Within r2SCAN and r2SCAN+rVV10, half-Heusler ThRhSb (remark: signs depend on the cell's orientation) is found to have an ionic Pockels tensor component r41^ion of -2.18 pm/V.
SrBiO₂(NO₃) [Cm] was studied in r²SCAN (remark: signs depend on the cell's orientation), where its ionic Pockels tensor component r21^ion equals -2.78 pm/V, its ionic Pockels tensor component r42^ion equals 0.27 pm/V, its ionic Pockels tensor component r33^ion equals -1.14 pm/V, its ionic Pockels tensor component r23^ion equals -0.18 pm/V, its ionic Pockels tensor component r62^ion equals -0.15 pm/V and its ionic Pockels tensor component r13^ion equals 0.29 pm/V.
La₄Ga₆O₁₅ [Ima2] was studied in r²SCAN (remark: signs depend on the cell's orientation), where its ionic Pockels tensor component r42^ion equals -2.02 pm/V, its ionic Pockels tensor component r51^ion equals 0.98 pm/V, its ionic Pockels tensor component r13^ion equals -0.49 pm/V, its ionic Pockels tensor component r23^ion equals -0.34 pm/V and its ionic Pockels tensor component r33^ion equals -0.13 pm/V.
SbPS [P1] was studied in r2SCAN and r2SCAN+rVV10 (remark: signs depend on the cell's orientation), where its ionic Pockels tensor component r21^ion equals 3.65 pm/V, its ionic Pockels tensor component r33^ion equals 2.22 pm/V, its ionic Pockels tensor component r22^ion equals -4.02 pm/V, its ionic Pockels tensor component r11^ion equals -2.18 pm/V, its ionic Pockels tensor component r62^ion equals 1.37 pm/V and its ionic Pockels tensor component r41^ion equals 1.47 pm/V.
Cd4Te2SeS [I-42m] was studied in r2SCAN and r2SCAN+rVV10 (remark: signs depend on the cell's orientation), where its ionic Pockels tensor component r41^ion equals -0.80 pm/V and its ionic Pockels tensor component r63^ion equals -0.59 pm/V.
Within r²SCAN, half-Heusler TaPtGa (remark: signs depend on the cell's orientation) is found to have an ionic Pockels tensor component r41^ion of -0.59 pm/V.
Sr4BiPO [I4mm] was studied in r2SCAN and r2SCAN+rVV10 (remark: signs depend on the cell's orientation), where its ionic Pockels tensor component r13^ion equals 1.57 pm/V, its ionic Pockels tensor component r33^ion equals -0.47 pm/V and its ionic Pockels tensor component r51^ion equals 0.77 pm/V.
Within r2SCAN and r2SCAN+rVV10, AsSe2 [C2] (remark: signs depend on the cell's orientation) is found to have an ionic Pockels tensor component r22^ion of 12.5 pm/V, an ionic Pockels tensor component r12^ion of 2.68 pm/V, an ionic Pockels tensor component r32^ion of 0.85 pm/V, an ionic Pockels tensor component r43^ion of 0.59 pm/V, an ionic Pockels tensor component r52^ion of 0.23 pm/V and an ionic Pockels tensor component r41^ion of -0.05 pm/V.
Within r²SCAN, SrAlSi₅O₂N₇ [P1] (remark: signs depend on the cell's orientation) is found to have an ionic Pockels tensor component r22^ion of 3.47 pm/V, an ionic Pockels tensor component r11^ion of 2.60 pm/V, an ionic Pockels tensor component r12^ion of -1.72 pm/V, an ionic Pockels tensor component r23^ion of 1.56 pm/V, an ionic Pockels tensor component r62^ion of 0.97 pm/V and an ionic Pockels tensor component r33^ion of -0.82 pm/V.
Se₂S [C2] was studied in r2SCAN and r2SCAN+rVV10 (remark: signs depend on the cell's orientation), where its ionic Pockels tensor component r61^ion equals -2.41 pm/V, its ionic Pockels tensor component r12^ion equals -2.03 pm/V, its ionic Pockels tensor component r22^ion equals -0.92 pm/V, its ionic Pockels tensor component r43^ion equals -1.24 pm/V, its ionic Pockels tensor component r63^ion equals -1.57 pm/V and its ionic Pockels tensor component r32^ion equals -0.41 pm/V.
potassium fluorotitanate [P6₃mc] was studied in r²SCAN (remark: signs depend on the cell's orientation), where its ionic Pockels tensor component r13^ion equals -0.56 pm/V, its ionic Pockels tensor component r51^ion equals 0.29 pm/V and its ionic Pockels tensor component r33^ion equals -0.17 pm/V.
Within r²SCAN, BaSc₂F₈ [C2] (remark: signs depend on the cell's orientation) is found to have an ionic Pockels tensor component r43^ion of 2.16 pm/V, an ionic Pockels tensor component r22^ion of -1.95 pm/V, an ionic Pockels tensor component r41^ion of -1.06 pm/V, an ionic Pockels tensor component r32^ion of 0.86 pm/V, an ionic Pockels tensor component r52^ion of -0.51 pm/V and an ionic Pockels tensor component r12^ion of 0.59 pm/V.
C₅H₄MgN₂O₅ [P2₁] was studied in r2SCAN and r2SCAN+rVV10 (remark: signs depend on the cell's orientation), where its ionic Pockels tensor component r63^ion equals -1.11 pm/V, its ionic Pockels tensor component r52^ion equals -1.06 pm/V, its ionic Pockels tensor component r41^ion equals -0.41 pm/V, its ionic Pockels tensor component r22^ion equals 0.51 pm/V, its ionic Pockels tensor component r43^ion equals -0.04 pm/V and its ionic Pockels tensor component r32^ion equals -0.28 pm/V.
Sr₂Sn₃O₈ [P6₃mc] was studied in r²SCAN (remark: signs depend on the cell's orientation), where its ionic Pockels tensor component r33^ion equals 1.10 pm/V, its ionic Pockels tensor component r51^ion equals -0.15 pm/V and its ionic Pockels tensor component r13^ion equals -0.06 pm/V.
Within r2SCAN and r2SCAN+rVV10, Y2In2SeS3 [P3m1] (remark: signs depend on the cell's orientation) is found to have an ionic Pockels tensor component r33^ion of -6.56 pm/V, an ionic Pockels tensor component r22^ion of -0.23 pm/V, an ionic Pockels tensor component r13^ion of 0.40 pm/V and an ionic Pockels tensor component r51^ion of -0.06 pm/V.
Within r²SCAN, In₃AlP₄ [P4̄3m] (remark: signs depend on the cell's orientation) is found to have an ionic Pockels tensor component r41^ion of 0.45 pm/V.